Simulation summary

## orthorhombic Tl2Cd2(SO4)3
r2SCAN results
formation energy: -1.5 eV/atom

## CsHgIBr2 (P21/m)
r2SCAN+rVV10 results
electrons per atom (filled shells, Cs 5p): 6.0
band centre from the valence band top (filled shells, Cs 5p): -6.97 eV
electrons per atom (filled shells, Hg 5d): 10
band centre from the valence band top (filled shells, Hg 5d): -5.80 eV
electrons per atom (filled shells, I 5p): 5.4
band centre from the valence band top (filled shells, I 5p): -1.05 eV

## La4Cd2TlIn (No. 166)
r2SCAN results
sizes of spin moments (with spin-orbit coupling, La): 0.22 μB
net spin moment (with spin-orbit coupling): 1.98 μB per formula unit

## C16H13BrN2O5Pd (No. 2)
r2SCAN+rVV10 results
mean Bader charge (N): -1.22 e
mean Bader charge (H): 0.07 e
mean Bader charge (Pd): 0.64 e
mean Bader charge (C): 0.46 e
mean Bader charge (O): -1.17 e
mean Bader charge (Br): -0.62 e

## Ti4Pt5Zn (P4/mmm)
r2SCAN results
shear modulus: 96.2 GPa
Young's modulus: 250 GPa
Poisson ratio: 0.30
density: 13.5 g/cm³
hydrostatic bulk modulus: 207 GPa
universal anisotropy index: 0.60

## La3In2Al2 (No. 12)
r2SCAN results
field gradient Vzz (In): -9.39 ×10²¹ V/m²
field gradient's asymmetry (In): 0.21
quadrupole coupling size (In): 175 MHz
highest NQR line (In): 29.1 MHz
field gradient Vzz (Al): 0.61 ×10²¹ V/m²
field gradient's asymmetry (Al): 0.09

## SrSbO2I (Cmcm)
r2SCAN shifted to the HSE06 gap results
refractive index at 589 nm (along a): 2.19
refractive index at 589 nm (along b): 2.12
refractive index at 589 nm (along c): 2.21

## YMg2Zn4 (Immm)
r2SCAN results
reflectance (450 nm): 62 %
reflectance (550 nm): 65 %
reflectance (633 nm): 69 %
reflectance (650 nm): 69 %

## Ba2CmMoO6 (No. 2)
r2SCAN+U results
volume: 15 Å³/atom

## BiPO4 (No. 31)
r2SCAN results
electron density of states mass: 1.1 m_e
effective density of conduction states at 300 K: 3e+19 per cm³
distance to the next conduction band: 0.51 eV
hole mass: 0.82 m_e
hole density of states mass: 1.6 m_e
effective density of valence states at 300 K: 5e+19 per cm³

## La6YIn (No. 123)
r2SCAN results
nearest neighbours (La–In): 3.62 Å
nearest neighbours (La–La): 3.62 Å
nearest neighbours (La–Y): 3.66 Å

## Ti6Ir5Zn (No. 12)
r2SCAN results
unscreened plasma energy of free electrons: 2.56 eV
least unscreened plasma energy over polarisations: 1.97 eV
lowest plasmon: 14.01 eV
sunlight absorbed by an opaque piece: 43 %
daylight through a 10 nm film: 18 %
width of hyperbolic range: 0.00 eV

## Cs2VH4F10 (No. 14)
r2SCAN+U results
magnetic moment: 0.1 μB/atom

## Au2ZrGe (No. 123)
r2SCAN results
colour CIELAB (L*): 81
colour CIELAB (a*): -2
colour CIELAB (b*): 2
colour CIELAB (C*): 2

## SrYInCl6 (No. 163)
r2SCAN+rVV10 results
electron mass (in the ab plane): 2.4 m_e
electron mass (along c): 1.1 m_e

## CoRu2B2 (P4/mbm)
r2SCAN results
states at the Fermi level per eV per atom of its element (Co 3d): 0.88
states at the Fermi level per eV per atom of its element (Ru 4d): 0.72
states at the Fermi level per eV per atom of its element (B 2p): 0.087

## Fe(SO4)2 (C2/m)
r2SCAN+U+rVV10 results
distance to the next valence band of its spin: 0.04 eV

## MgRuF6 (No. 163), 99Ru Mössbauer effect
r2SCAN results
isomer shift against Ru metal (Ru): -0.34 mm/s
quadrupole coupling (Ru): 1.95 mm/s
field gradient Vzz (Ru): 25.1 ×10²¹ V/m²
field gradient's asymmetry (Ru): 0.05

## NaScSnCl6 (P-31c)
r2SCAN+rVV10 results
quadrupole coupling size (Cl): 15.9 MHz
highest NQR line (Cl): 8.41 MHz

## SrCa8Bi6 (R-3)
r2SCAN results
r2SCAN gap without the coupling: 1.27 eV

## AgHfVO5 (No. 15)
r2SCAN results
electron mass (at 19° from the normal to the bc plane): 1.1 m_e
electron mass (along b): 1.4 m_e
electron mass (at 19° from c): 4.1 m_e

## La2RhGa5 (No. 63)
r2SCAN results
field gradient Vzz (Rh): 13.2 ×10²¹ V/m²
field gradient's asymmetry (Rh): 0.30

## BaGa2Sn (No. 62)
r2SCAN results
reflectance (450 nm): 57 %
reflectance (550 nm): 56 %
reflectance (633 nm): 58 %
reflectance (650 nm): 58 %

## Mg3Pd2In (No. 123)
r2SCAN results
states at the Fermi level: 0.33 per eV per atom